First-principles data

## TaO₂⁻ formation by electron attachment to gas-phase TaO₂Cl with loss of a neutral chlorine atom
PBE0-D3(BJ)//ωB97X-D3(BJ) results
remark: not checked against measurements
thermochemical onset at 0 K: 2.45 eV

## gas-phase dissociative electron attachment e⁻ + GeMe3(NH2) → GeMe3 + NH2⁻
B2GP-PLYP-D3(BJ)//ωB97X-D3(BJ) results
remark: not checked against measurements
thermochemical onset at 0 K: 3.13 eV

## gas-phase ion-pair formation e⁻ + AlH(vinyl) → Al(vinyl)⁺ + H⁻ + e⁻
r2SCAN-D4//ωB97X-D3(BJ) results
remark: not checked against measurements
thermochemical onset at 0 K: 9.11 eV

## gas-phase dissociative ionization e⁻ + HfEtCl → HfCl⁺ + C2H5 + 2 e⁻
ωB97M-V//ωB97X-D3(BJ) results
remark: not checked against measurements; the spin-orbit correction may lower a closed shell slightly too much; spin-contaminated
thermochemical onset at 0 K: 9.89 eV

## the gas-phase dissociative ionization e⁻ + SnCl(OMe) → Sn(OMe)⁺ + Cl + 2 e⁻
CCSD(T)//ωB97X-D3(BJ) results
remark: not checked against measurements
thermochemical onset at 0 K: 10.58 eV

## gas-phase dissociative ionization e⁻ + RuMe2 → RuMe⁺ + CH3 + 2 e⁻
CCSD(T)//ωB97X-D3(BJ) results
remark: not checked against measurements; a ground state's spin is unsure
thermochemical onset at 0 K: 9.75 eV

## gas-phase dissociative electron attachment e⁻ + WO2(NEtMe)2 → WO(NEtMe)2 + O⁻
PBE0-D3(BJ)//ωB97X-D3(BJ) results
remark: not checked against measurements
thermochemical onset at 0 K: 5.78 eV

## polar dissociation of an isolated P(O)H molecule to PH⁺ and O⁻ by electron impact
CCSD(T)//ωB97X-D3(BJ) results
remark: not checked against measurements
thermochemical onset at 0 K: 14.53 eV

## dissociative ionization of gaseous MnF by electron impact to form Mn⁺ + F + 2 e⁻
B2GP-PLYP-D3(BJ)//ωB97X-D3(BJ) results
remark: not checked against measurements
thermochemical onset at 0 K: 11.86 eV

## dissociative ionization of gaseous TaH by electron impact to form Ta⁺ + H + 2 e⁻
CCSD(T)//ωB97X-D3(BJ) results
remark: not checked against measurements; includes a large, rough spin-orbit shift; a ground state's spin is unsure; an atom's spin-orbit lowering may be too small
thermochemical onset at 0 K: 9.99 eV

## gas-phase dissociative electron attachment e⁻ + Co(MeCp)H → CoH + MeCp⁻
r2SCAN-D4//ωB97X-D3(BJ) results
remark: not checked against measurements
thermochemical onset at 0 K: 1.68 eV

## gas-phase ion-pair formation e⁻ + GeMe3(iPr) → GeMe3⁻ + iPr⁺ + e⁻
PBE0-D3(BJ)//ωB97X-D3(BJ) results
remark: not checked against measurements
thermochemical onset at 0 K: 9.27 eV

## the gas-phase ion-pair formation e⁻ + HOCl → OH⁺ + Cl⁻ + e⁻
B2GP-PLYP-D3(BJ)//ωB97X-D3(BJ) results
remark: not checked against measurements
thermochemical onset at 0 K: 11.62 eV

## gas-phase dissociative electron attachment e⁻ + InCl2(OMe) → InCl2⁻ + OCH3
PBE0-D3(BJ)//ωB97X-D3(BJ) results
remark: not checked against measurements
thermochemical onset at 0 K: -0.57 eV

## gas-phase ion-pair formation e⁻ + GaMe3(NH3) → GaMe2(NH3)⁺ + CH3⁻ + e⁻
CCSD(T)//ωB97X-D3(BJ) results
remark: not checked against measurements
thermochemical onset at 0 K: 8.25 eV

## the gas-phase dissociative ionization e⁻ + GeCl2(OiPr) → GeCl2 + OiPr⁺ (rearranged) + 2 e⁻
r2SCAN-D4//ωB97X-D3(BJ) results
remark: not checked against measurements
thermochemical onset at 0 K: 7.49 eV